low-density a-InGaZnO4 model with ρ = 5.24 g·cm⁻³, Zn atom (bonded to 3 O at 1.80 to 2.04 Å), quenched structure 6, no defects / HSE06 on r²SCAN geometries (remark: such values missed their lab check; a learned potential made the glass; the sign means little, as η is near 1) / C_Q (e²qQ/h) of ⁶⁷Zn -52.7 MHz